Simulation summary

Compound & Space group & Theory & Incompressibility [GPa] \\
\hline
β-Ca(BH$_4$)$_2$ & P4$_2$/m & r²SCAN & 20 \\
V2CrNi9 & P4/mmm & r²SCAN & 219 \\
Ti$_3$Nb$_2$Rh$_2$ & I4/mmm & r²SCAN & 179 \\
Fe$_4$S$_5$ & P4/n & r2SCAN+rVV10 & 25 \\
DyCu4Al8 & I4/mmm & r²SCAN & 115 \\
NdRh2Si2 & I4/mmm & r²SCAN & 151 \\
Rb$_2$CuCl$_4$ & Cmce & r2SCAN+rVV10 & 21 \\
FeAuSb$_4$ & P2/m & r²SCAN & 76 \\
Cu$_3$Ag & Pmmn & r²SCAN & 140 \\
IrAg$_2$Zn$_5$ & I4/mmm & r²SCAN & 130 \\
Pd$_5$Cu$_2$Sb & I4/mmm & r²SCAN & 168 \\
C5H5NO3SZn & P21/c & r2SCAN+rVV10 & 17 \\
MgFeIrO$_6$ & P-31c & r2SCAN+U & 168 \\
Fe$_2$Ir & C2/m & r²SCAN & 225 \\
TaCoB & Pmmn & r²SCAN & 284 \\
SrAlGe$_3$ & I4mm & r²SCAN & 63 \\
RuZn$_2$Si & P6$_3$/mmc & r²SCAN & 148 \\
VWRuPt & Pmmm & r²SCAN & 298 \\
YbMg$_2$Sb$_2$ & P-3m1 & r2SCAN+rVV10 & 47 \\
Ti2CuN & Cmcm & r²SCAN & 182 \\
Sc$_4$TiIn$_5$ & P4/mmm & r²SCAN & 76 \\
La3Co4Sn13 & Pm-3n & r²SCAN & 85 \\
RbMnBi & P4/nmm & r2SCAN+rVV10 & 23 \\
Zn$_2$As$_2$O$_7$ & C2/c & r²SCAN & 90 \\